Simulation summary

vapor-phase exchange reaction of NbCl5 with SiH3N(CH3)2 yielding Nb(N(CH3)2)Cl4 and SiH3Cl by ωB97X-D3(BJ) → length of the first reactant's niobium–chlorine bond undergoing reaction 2.30 angstrom, BO_Mayer(Nb–Cl) of the reacting bond in reactant 1 1.13, Hirshfeld partial charge on the Nb atom of the first reactant 0.74 e, length of the reacting Si–N bond in the second reactant 1.72 angstrom, Mayer bond order (MBO) of the reactive Si–N bond in the second reactant 1.11, Hirshfeld atomic charge q(Si) in the second reactant 0.34 e
gas-phase Cl/N(CH3)2 exchange between NbCl5 and Al(N(CH3)2)3 yielding Nb(N(CH3)2)Cl4 and Al(N(CH3)2)2Cl by ωB97X-D3(BJ) → length of the first reactant's niobium–chlorine bond undergoing reaction 2.30 angstrom, BO_Mayer(Nb–Cl) of the reacting bond in reactant 1 1.13, Hirshfeld partial charge on the Nb atom of the first reactant 0.74 e, length of the reacting Al–N bond in the second reactant 1.78 angstrom, Mayer bond order (MBO) of the reactive Al–N bond in the second reactant 1.11, Hirshfeld atomic charge q(Al) in the second reactant 0.58 e